Simulation summary

According to PBEsol on HSE06 geometries, a vacancy of Al in alpha-Al2O3 [R-3c] (charge -2, spin 1/2, about C1 symmetry, nucleus: Al with 6 O at 1.91 to 1.93 Å, part of the defect, 3.76 Å from the atom with the most spin) has a quadrupole coupling eQVzz/h of ²⁷Al of 3.67 MHz and a net spin on the atom (in its Voronoi cell) of 0.000 electrons.